Calculated properties

Crystal, Symmetry, System, Theory, Remark, Result
Sc6PtTe2(10-10) surface, P-62m, 13.4 Å thick film, HSE12, doubtful: it includes the strain energy of another functional's geometry, γ_surf 0.8 J/m2
NiPt(11-20) surface, P3m1, 5.3 Å thick film, DFT (LDA), -, work function φ 5.2 eV
LuOBr, R-3m, -, r2SCAN+D3(BJ), -, hole effective mass (harmonic mean over directions) 1.698 m₀
Sc2RuSn, -, "slab model of the (110) surface, slab thickness of about 9 Å, indexed in the ordered cell, Ru atoms nearest the surface replaced with Ni", DFT-r2SCAN, -, D(E) averaged from about 0.2 eV below to about 0.2 eV above E_F 0.691 states/eV per atom
CsI2F, P4/mmm, -, HISS, -, hole effective mass (harmonic mean over directions) 1.341 m₀
SrCaRuH6, F-43m, -, DFT-HSE06, -, theoretical density 3.855 g/cm3; ⟨d_NN⟩ 1.913 angstrom; a 7.396 angstrom; mean separation ⟨d⟩ between strontium and its 12 closest neighbors 2.619 angstrom; mean separation ⟨d⟩ between calcium and its 12 closest neighbors 2.619 angstrom
Hf2TaMoSi2, Pmc21, "substitutional niobium on the tantalum site (Nb_Ta), 1 out of 4", DFT-r2SCAN, -, D(E) averaged from about 0.4 eV below to about 0.4 eV above E_F 0.274 states/eV per atom
RbBeI3(0 0 1) surface, C2/m, 12.0 Å thick film, DFT-HSE06, -, calculated bandgap energy 5.0 eV
SnPtO4, -, "Ge substituting for Sn in a sheet, 25% Ge", DFT-r2SCAN, -, ionization energy 7.8 eV
Sr2Ir4InGe3, C222, "Cu substituting for Ge (4-fold site), 1 in 9", r2SCAN+D3(BJ)-ATM+SOC, -, substitutional energy 0.9 eV
ordered In0.6Al0.4Sb(1 0 0) surface, I-4m2, 9.0 Å thick film, rMS-RPBEl, -, EA 3.7 eV
NbSiSe, P4/nmm, "neutral selenium vacancy defect (Vac_Se), 48-atom host supercell, chemical potentials taken from the elemental phases", HSE06+D3(BJ), doubtful: it includes the strain energy of another functional's geometry, formation enthalpy 3.7 eV
TaWGe2Si2(1 1 0) surface, P4/mmm, 6.9 Å thick film, DFT-HSE06, doubtful: it includes the strain energy of another functional's geometry, γ_surf 2.3 J/m2
Sc4GeTe4, C2/m, -, DFT-PBEsol, without LO-TO splitting, top zone-centre optical mode 253 1/cm
AgSn5, Cmmm, "(010) surface, 7.3 Å film", DFT-r2SCAN, -, γ_surf 0.3 J/m2
ordered HfS1.25Te0.75, Pm, "substitutional antimony on the tellurium site (Sb_Te) (site 3 of 3), 1 out of 6", rev-vdW-DF2, -, D(E) averaged from about 0.4 eV below to about 0.4 eV above E_F 0.179 states/eV per atom
HfCuZn(10-10) surface, P-62m, 17.5 Å thick film, DFT-HSE06, doubtful: it includes the strain energy of another functional's geometry, γ_surf 2.2 J/m2
Mg8Al15Ge, C2, -, HISS, -, D(E) averaged from about 0.4 eV below to about 0.4 eV above E_F 0.366 states/eV per atom
CaLa2HfO6, R3, "Bi substituting for Hf, 1 in 4", r2SCAN0, -, calculated largest spacing between adjacent energy levels near the Fermi level 2.810 eV; calculated HOMO-LUMO gap 2.108 eV; net μ_spin per cell 1 μB; largest local magnetic moment (spin contribution) 0.178 μB
MnCN2, R-3m, "P substituting for N, 1 in 16", PBEsol+SOC, -, net μ_spin per cell 0.000 μB; largest local magnetic moment (spin contribution) 4.335 μB; maximum absolute site-resolved orbital moment m_orb 0.002 μB
Al16P10SiAs5, P1, close pair, vdW-DF2, doubtful: it includes the strain energy of another functional's geometry, energy of the pair relative to the two isolated defects 0.019 eV
Mg3La3PdIn2, P-62m, -, DFT-PBEsol, -, frequency of the lowest Γ-point optical mode (negative values denote imaginary frequencies) 69.81 1/cm
2H-TaSe2, P63/mmc, "Pt substituting for Ta, 1 in 8", SG4, "doubtful: the cells may differ in a second way, such as a distortion that only some of them made, so their differences needn't come from the stated change", D(E) averaged from about 0.4 eV below to about 0.4 eV above E_F 0.438 states/eV per atom
NiO2, -, "substitutional sulfur on the oxygen site (S_O) in a sheet, 1 out of 24", r2SCAN+rVV10, -, substitutional energy 1.2 eV
MgPbS2, R-3m, -, PET-OMat-S (machine-learned potential), without LO-TO splitting, top zone-centre optical mode 259 1/cm
CsRbPdSe2, Imm2, "(010) surface, 19.0 Å film", DFT-PBEsol, -, γ_surf 0.4 J/m2
Th3P4-type La3Se4, -, "substitutional zirconium on the lanthanum site (Zr_La), 1 out of 12", DFT-r2SCAN, -, a 9.093 angstrom; average of the 8 shortest interatomic distances from the doping site 3.063 angstrom; relative variation of the volume per atom -0.432 %
MgP2, Pna21, -, DFT-PBEsol, -, "relative permittivity ε_r (electronic contribution, averaged over directions) 7.844; polarization-averaged long-wavelength refractive index 2.801"
Nb2AlC MAX phase, -, "substitutional molybdenum on the aluminum site (Mo_Al), 1 out of 8", DFT-PBEsol, -, D(E) averaged from about 0.4 eV below to about 0.4 eV above E_F 0.444 states/eV per atom
RbPdF6, R-3m, -, DFT-PBEsol, without LO-TO splitting, top zone-centre optical mode 623 1/cm
HfGeN2O(0 1 0) surface, Cc, 12.3 Å thick film, HSE03, -, calculated minimum vertical band gap 2.713 eV
MgLaSn, P4/nmm, "(100) surface, 18.4 Å film", HISS, -, D(E) averaged from about 0.2 eV below to about 0.2 eV above E_F 0.617 states/eV per atom